Simulation summary

formula  space group  system  method  remark  energy of formation [eV]
La2Au4InGa3  P-4m2  neutral Au vacancy (site 3 of 3), 30-atom cell, from the pure elements  HSE06  doubtful: it includes the strain energy of another functional's geometry  1.51
Al2Cu3Au  C2/c, no. 15  neutral Al vacancy (VAl), 48-atom cell, from the pure elements  r2SCAN  -  1.46
Ru7Mo3W3  R3m, no. 160  neutral Ru vacancy (VRu) (next to 3 Mo, 5 Ru and 4 W), 52-atom cell, from the pure elements  r2SCAN  -  0.87
YLi2CsBr6  P1, no. 1  neutral Br vacancy (VBr) (site 4 of 6), 30-atom cell, from the pure elements  PBEsol  -  4.10
InSc2MgN  P4/mmm, no. 123  neutral antisite Mg on the Sc sublattice (MgSc), 30-atom cell, from the pure elements  r2SCAN  -  1.54
Nb3Ti3Ge4  Amm2, no. 38  neutral Ge vacancy (VGe) (site 2 of 3), 40-atom cell, from the pure elements  PET-OMat-S (machine-learned potential)  -  2.59
ordered Ga0.375Al0.625As  Pmm2, no. 25  neutral Ga vacancy (VGa) (site 2 of 2), 64-atom cell, from the pure elements  r2SCAN  doubtful  4.23
In2NAs  P1, no. 1  neutral As self-interstitial (As_i), 24-atom cell, from the pure elements  PET-MAD-S 1.6 (machine-learned potential)  -  2.20
AlPd14Hf  P4/mmm, no. 123  neutral Pd vacancy (VPd) (site 5 of 5), 32-atom cell, from the pure elements  MACE-MPA-0 (machine-learned potential)  -  1.45
Sn2Al2Ba  P4/nmm, no. 129  neutral antisite Sn on the Al sublattice (SnAl) (4-fold site), 30-atom cell, from the pure elements  SevenNet-0 (machine-learned potential)  doubtful: it relaxed to a cell whose proportions differ from the given one's by over 8%  -0.25
Zr2PbC  P63/mmc  neutral Pb vacancy, 32-atom cell, from the pure elements  HSE06  doubtful: it includes the strain energy of another functional's geometry  2.09
Al2CrZr3C2  P3m1, no. 156  neutral antisite Al on the Zr sublattice (AlZr) (site 1 of 3), 32-atom cell, from the pure elements  HSE06  doubtful: it includes the strain energy of another functional's geometry  2.11